{"compound": "orthorhombic SiGe", "space_group": "Ama2", "system": "+3% shear deformation between [001] and [010]", "method": "MACE-MPA-0 (machine-learned potential)", "E_strain [meV per atom]": 3.536, "shear stress σ_s [GPa]": 1.736}
{"compound": "rhombohedral Bi₂Sb₂Se₃Te₃", "space_group": "R3m", "system": "uniaxial strain ∥ [112̄0]: -1%", "method": "PBE+D3(BJ)", "E_strain [meV per atom]": 0.557, "applied uniaxial stress (σ > 0 for tension) [GPa]": -0.594}
{"compound": "rhombohedral Mg₂SnSiO₆", "space_group": "R3", "system": "+1.5% (0001) biaxial strain", "method": "r²SCAN", "E_strain [meV per atom]": 6.223, "average of the two in-plane principal stresses (tension taken as positive) [GPa]": 6.677}
{"compound": "monoclinic InAlO₃", "space_group": "C2/m", "system": "uniaxial strain ∥ [001]: +4.5%", "method": "MACE-MPA-0+D3(BJ) (machine-learned potential)", "E_strain [meV per atom]": 15.04, "applied uniaxial stress (σ > 0 for tension) [GPa]": 8.972}
{"compound": "monoclinic Zn₂SeTe", "space_group": "P2", "system": "under biaxial strain of +2.4% in the (100) plane, other dimensions fixed", "method": "MACE-MPA-0 (machine-learned potential)", "E_strain [meV per atom]": 11.30, "average of the two in-plane principal stresses (tension taken as positive) [GPa]": 2.989}
{"compound": "cubic rubidium auride", "space_group": "Pm3̄m", "system": "-1.5% (001) biaxial strain", "method": "PBE", "E_strain [meV per atom]": 1.339, "average of the two in-plane principal stresses (tension taken as positive) [GPa]": -0.365}
{"compound": "TaCoW2", "space_group": "F-43m", "system": "+1% biaxial strain in the (001) plane", "method": "EAM (force field)", "remark": "not the ground state", "E_strain [meV per atom]": 2.477, "average of the two in-plane principal stresses (tension taken as positive) [GPa]": 2.566}
{"compound": "monoclinic GeSi₃O₈", "space_group": "C2/m", "system": "+0.8% (001) biaxial strain", "method": "rigid-ion Morse (force field)", "E_strain [meV per atom]": 2.017, "average of the two in-plane principal stresses (tension taken as positive) [GPa]": 4.655}
{"compound": "CsCl-type ruthenium monosilicide", "system": "-1.5% (110) biaxial strain", "method": "PET-MAD-S 1.6 (machine-learned potential)", "E_strain [meV per atom]": 7.949, "average of the two in-plane principal stresses (tension taken as positive) [GPa]": -7.107}
{"compound": "rhombohedral Ga₇AlP₂As₆", "space_group": "R3", "system": "under biaxial strain of +2.4% in the (0001) plane, other dimensions fixed", "method": "GFN1-xTB (tight binding)", "E_strain [meV per atom]": 10.54, "average of the two in-plane principal stresses (tension taken as positive) [GPa]": 3.086}
{"compound": "Ni5Pd3", "space_group": "I4/mmm", "system": "+0.5% biaxial strain in the (001) plane", "method": "MACE-MPA-0 (machine-learned potential)", "E_strain [meV per atom]": 0.382, "average of the two in-plane principal stresses (tension taken as positive) [GPa]": 0.948}
{"compound": "Ga2NP", "space_group": "P3m1", "system": "-3% biaxial strain in the (0001) plane", "method": "PET-OMAD-S (machine-learned potential)", "E_strain [meV per atom]": 19.32, "average of the two in-plane principal stresses (tension taken as positive) [GPa]": -6.929}
{"compound": "tetragonal Cd₅S₂SeTe₂", "space_group": "I4̄m2", "system": "uniaxial strain ∥ [001]: +2.4%", "method": "AM05", "E_strain [meV per atom]": 1.345, "applied uniaxial stress (σ > 0 for tension) [GPa]": 0.610}
{"compound": "tetragonal W₃MoO₁₂", "space_group": "I4mm", "system": "-1.5% (100) biaxial strain", "method": "PET-OMat-S (machine-learned potential)", "E_strain [meV per atom]": 10.18, "average of the two in-plane principal stresses (tension taken as positive) [GPa]": -8.021}
{"compound": "tetragonal Fe₃Co₂", "space_group": "I4/mmm", "system": "+2.25% (001) biaxial strain", "method": "PET-OMat-S (machine-learned potential)", "E_strain [meV per atom]": 8.612, "average of the two in-plane principal stresses (tension taken as positive) [GPa]": 5.245}
{"compound": "zinc-blende CdSe", "space_group": "F-43m", "system": "+1% uniaxial strain along [110]", "method": "PBE", "E_strain [meV per atom]": 0.386, "applied uniaxial stress (σ > 0 for tension) [GPa]": 0.414}